Simulation summary

Compound; Symmetry; Theory; Average atomic basin volume of hafnium from Bader analysis [Å³]; Average atomic basin volume of bismuth from Bader analysis [Å³]
BiHf2; I4/mmm; r2SCAN; 19.9; 28.6